| formula | case | functional | remark | result |
|---|---|---|---|---|
| RhCl(PF3)2 on C2H5/Rh(111) at a precoverage of 5.1 C2H5/nm² | slab area 1.57 × 10⁻¹⁴ cm² per cell | rev-vdW-DF2 | this method missed its lab check on clean surfaces | adsorption energy E_ads (negative = bound) -1.84 eV |
| wurtzite AlN with B on 16.7% of the cation sites | (0001) film at -3% biaxial strain, one quasi-random Al40B8N48 cell | PBEsol | not checked against measurements | static relative permittivity ε_r normal to c at constant strain 8.34; static k value along c at fixed strain 12.08 |
| gas-phase electron-impact dissociative ionization TeO2Cl + e⁻ → Cl⁺ + TeO2 + 2e⁻ | - | PBE0-D3(BJ)//ωB97X-D3(BJ) | not checked against measurements | thermochemical threshold at 0 K 14.38 eV |
| W_2/GaN(10-10) (clean surface) | most stable cluster geometry obtained, surface reaction not included | PBEsol | the same calculation in r2SCAN+rVV10 missed its lab check; rests on an intact structure that is metastable against reacting with the surface | binding energy per atom relative to isolated adatoms (positive = bound) 0.75 eV; detachment energy of one atom to an isolated adatom 1.50 eV; E_f/atom, referenced to the bulk metal 3.47 eV; binding energy per atom relative to free atoms (positive = bound) 5.68 eV |
| N on O's site in amorphous In-Ga-Zn oxide (In:Ga:Zn = 1:4:1) | Fermi level at the conduction band minimum, against ½N2 and ½O2 | DD-PBE0 | a learned potential made the glass; not checked against measurements, and a related check on crystals missed | standard deviation of the defect formation energy across sites (q = +1) 0.44 eV; standard deviation of the defect formation energy across sites (q = -1) 0.31 eV |
| ligand exchange [Hf(OH)4(H2O)2] + Br⁻ + H⁺ ⇌ [HfBr(OH)3(H2O)2] + H2O in water | - | ωB97M-V/SMD//B3LYP-D4 with no outer waters and a literature proton hydration energy | not checked against measurements, and ωB97M-V/SMD's mean absolute error on binding constants is 8.1 log units | log K at 25 °C 5.5; standard-state reaction Gibbs free energy (25 °C) -31.5 kJ/mol |
| amorphous Si3N4, surface groups: 4.3 NH2/nm² + 4.3 NH/nm² | MoCl5 adsorbed on a full inhibitor layer of 1,2-ethanedithiol (bound by ethanedithiol + NH2* → C2H5S2* + NH3; 3.4 per nm²), 1.16 nm² of surface per supercell | r²SCAN+rVV10 | not checked against measurements; one patch of a glass that a learned potential made; the reference layer relaxed to a lower form; the slab has a lower form | energy of molecular adsorption, with negative values meaning bound -1.07 eV |
| hydrolytic P–O bond scission of PH(O)(OCH2CH3)-OCH2CH3 by H3O⁺ in aqueous acid | with 3 extra explicit water molecules and 1 M etchant, via an associative route | DLPNO-CCSD(T)/CBS//B3LYP-D4 plus ωB97M-V/SMD solvation | this method missed its lab check; the change with temperature is unreliable; a lower path may exist; probably too high, as the hydronium must stay beside the bond | log₁₀(k_TST/s⁻¹) per bond (80 °C, [etchant] = 1 M) -6.7; log₁₀(k_TST/s⁻¹) per bond (160 °C, [etchant] = 1 M) -4.7 |
| gaseous COCl2⁻ | doublet, anion of: carbonyl chloride | ωB97X-D3(BJ) | - | net atomic charge of carbon in the Hirshfeld scheme 0.05 e; net atomic charge of oxygen in the Hirshfeld scheme -0.23 e; Hirshfeld charge on each Cl atom -0.41 e; Hirshfeld spin density on C 0.37; Hirshfeld spin density on O 0.01; integrated spin density on each Cl atom (Hirshfeld partitioning) 0.31 |
| amorphous HfO2 film surface with an areal OH density of 6.7/nm² | reaction O-[C4H12NSi]* + HfCp2Me2 → O-Hf(C5H5)2Me* + [C4H12NSi]Me (HfCp2Me2 = bis(cyclopentadienyl)dimethylhafnium) at a full inhibitor layer of bis(dimethylamino)dimethylsilane (bound by SiMe2(NMe2)2 + H* → SiC4H12N* + C2H7N; 1.7 per nm²), less one molecule per cell,, at a gas pressure of 10 Pa, in a 1.19 nm² simulation cell | transition-state theory on HSE06-D3(BJ)//r²SCAN+rVV10 | not checked against measurements; an unconfirmed saddle; one patch of a glass that a learned potential made; other bonds change too; with estimated vibrations | log10 k_fwd (k_fwd in s⁻¹, adsorbed reactant) at 250 °C -17.6 |
| one In atom on free-standing monolayer h-BN with a single N vacancy | - | HSE06+rVV10 on r²SCAN+rVV10 geometries | not checked against measurements | activation energy for passing through the sheet from above, starting from the landing site 5.16 eV; penetration barrier from below, relative to the landing site 5.16 eV |
| low-density non-crystalline InGaZnO4 (mass density 4.75 g/cm³) | O atom (of a hydroxyl; neighbours Ga at 1.85 Å (which has 4 O), In at 2.22 Å (5 O); H at 0.983 Å; 0.98 Å from the defect) at interstitial H (charge -1; as a hydroxyl; nearest metals Ga at 2.3 Å, In at 2.6 Å, Zn at 3.0 Å, Ga at 3.1 Å and In at 3.1 Å) | HSE06 on r²SCAN geometries | such values missed their lab check; a learned potential made the glass; metals trap two of the electrons, and in HSE06 such forms are almost never as stable as charge +1; the sign means little, as η is near 1 | C_Q(¹⁷O) 6.49 MHz; quadrupolar asymmetry 0.77 |